Simulation summary

In2SeS4 (C2/m) / LDA (remark: doubtful: it includes the strain energy of another functional's geometry) / excess enthalpy over a mechanical mixture of C2/m In2Se5 and C2/m In2S5: -30.19 meV/atom